DFT results

Compound	Space group	Case	Theory	Remark	Result
tetragonal Hf4Mn2Ir4NiPtAl4	I-42m, #121	-	HSE03	-	mean density of states in a window of roughly ±0.4 eV centred on E_F 0.245 states/eV per atom
cubic V4GaS8	F-43m, #216	+0.75% biaxial strain parallel to (001)	r2SCAN	-	mean density of states in a window of roughly ±0.4 eV centred on E_F 0.659 states/eV per atom; E(ε) − E(0) 0.860 meV atom⁻¹; average in-plane stress (tensile positive) 1.104 GPa
monoclinic TaNb10	C2/m, #12	10 GPa	r2SCAN	-	mean density of states in a window of roughly ±0.4 eV centred on E_F 1.296 states/eV per atom
tetragonal CrCoPt6	P4mm, #99	-2% biaxial strain parallel to (001)	HSEsol	-	mean density of states in a window of roughly ±0.4 eV centred on E_F 0.617 states/eV per atom; maximum spin magnetic moment on a single atom 3.494 μB
triclinic ZrTeSe	P1, #1	P1 ordering, 67% unlike pairs	BLYP	-	mean density of states in a window of roughly ±0.4 eV centred on E_F 0.325 states/eV per atom
orthorhombic CrAsSiO	Pmmn, #59	ferromagnetic alignment	r2SCAN	doubtful	mean density of states in a window of roughly ±0.4 eV centred on E_F 0.218 states/eV per atom
monoclinic Ta2Nb4As3Bi3	Cm, #8	-	SOGGA	-	mean density of states in a window of roughly ±0.4 eV centred on E_F 0.431 states/eV per atom
In3S4	Fd-3m	+1% biaxial strain in the (001) plane	AM05	-	mean density of states in a window of roughly ±0.4 eV centred on E_F 0.336 states/eV per atom
CoNi2Rh3Al6	Pm	-	PBEsol	-	mean density of states in a window of roughly ±0.4 eV centred on E_F 0.436 states/eV per atom; spin polarisation of the electronic states near the Fermi level 1.57 %; maximum spin magnetic moment on a single atom 0.154 μB
orthorhombic Mn5CoSi6	Immm, #71	-	r2SCAN	not the ground state	mean density of states in a window of roughly ±0.4 eV centred on E_F 0.403 states/eV per atom; spin polarisation of the electronic states near the Fermi level -34.66 %; maximum spin magnetic moment on a single atom 2.163 μB
Mn5B2	C2/c	-	LDA	doubtful	mean density of states in a window of roughly ±0.4 eV centred on E_F 1.042 states/eV per atom; spin polarisation of the electronic states near the Fermi level 9.45 %; maximum spin magnetic moment on a single atom 1.521 μB
triclinic Ti2TaMoC3	P-1, #2	-	HSE06	-	mean density of states in a window of roughly ±0.4 eV centred on E_F 0.324 states/eV per atom